Calculated properties

According to r²SCAN, K2PtCl6-type rubidium hexachlorohafnate has a shear modulus μ of 8 GPa and a Young's modulus of elasticity of 19 GPa.
According to r²SCAN, NiCoO2 (R-3m) has a shear modulus μ of 83 GPa and a Young's modulus of elasticity of 220 GPa.
At the r2SCAN+U level, murdochite-type Ni6MnO8 (Fm-3m) shows a shear modulus μ of 96 GPa and a Young's modulus of elasticity of 245 GPa.
At the r2SCAN+rVV10 level, potassium niobium vanadium oxide (KNbV2O8) (C2/m, no. 12) shows a shear modulus μ of 19 GPa and a Young's modulus of elasticity of 48 GPa.
According to r²SCAN, Sc2S3-type lutetium sesquiselenide has a shear modulus μ of 33 GPa and a Young's modulus of elasticity of 80 GPa.
According to PBE, MgAg3Ga2 (P-3m1) has a shear modulus μ of 15 GPa and a Young's modulus of elasticity of 43 GPa.
According to r²SCAN, intermetallic RuBe (P6_3/mmc, no. 194) has a shear modulus μ of 109 GPa and a Young's modulus of elasticity of 283 GPa.
According to r²SCAN, SrIr2SnAs (P4/nmm) has a shear modulus μ of 45 GPa and a Young's modulus of elasticity of 121 GPa.
According to r²SCAN, gadolinium ruthenium germanide (GdRu2Ge2) (I4/mmm, no. 139) has a shear modulus μ of 67 GPa and a Young's modulus of elasticity of 174 GPa.
At the PBE level, intermetallic Y2Cu9Al8 (R-3m, no. 166) shows a shear modulus μ of 52 GPa and a Young's modulus of elasticity of 135 GPa.
According to r2SCAN+U, BiFe3O12Te3 (R3c, no. 161) has a shear modulus μ of 24.6 GPa and a Young's modulus of elasticity of 60 GPa.
At the r²SCAN level, intermetallic Gd3Ag2Al7 (R-3m, no. 166) shows a shear modulus μ of 61 GPa and a Young's modulus of elasticity of 149 GPa.
According to r²SCAN, ZrCuB (Pmmm) has a shear modulus μ of 72 GPa and a Young's modulus of elasticity of 188 GPa.
According to r2SCAN+rVV10, cesium phosphide (CsP) (P2_12_12_1, no. 19) has a shear modulus μ of 8 GPa and a Young's modulus of elasticity of 21 GPa.
According to r²SCAN, calcium monouranate (CaUO4) (Cmmm, no. 65) (non-spin-polarized) has a shear modulus μ of 48 GPa and a Young's modulus of elasticity of 126 GPa.
According to r²SCAN, BaAgSn (P63/mmc) has a shear modulus μ of 22 GPa and a Young's modulus of elasticity of 55 GPa.
At the PBE level, indium aluminum oxide (InAlO3) (R3c, no. 161) shows a shear modulus μ of 94 GPa and a Young's modulus of elasticity of 238 GPa.
According to r²SCAN, TiOsSi (P-62m) has a shear modulus μ of 112 GPa and a Young's modulus of elasticity of 291 GPa.
At the r²SCAN level, intermetallic Y3In (Pm-3m, no. 221) shows a shear modulus μ of 31 GPa and a Young's modulus of elasticity of 76 GPa.
According to PBE, dysprosium nickel carbide (DyNiC2) (Amm2, no. 38) has a shear modulus μ of 98 GPa and a Young's modulus of elasticity of 244 GPa.
According to r²SCAN, yttrium beryllium silicide (YBeSi) (P6_3/mmc, no. 194) has a shear modulus μ of 88.8 GPa and a Young's modulus of elasticity of 205 GPa.
According to r2SCAN+rVV10, NaZn2BO3Cl2 (R32, no. 155) has a shear modulus μ of 13 GPa and a Young's modulus of elasticity of 34 GPa.
According to r2SCAN+rVV10, RbCoGe2O6 (P63/mcm) (no spin) has a shear modulus μ of 42.4 GPa and a Young's modulus of elasticity of 108 GPa.
At the r²SCAN level, calcium copper germanide (CaCu2Ge2) (I4/mmm, no. 139) shows a shear modulus μ of 46 GPa and a Young's modulus of elasticity of 117 GPa.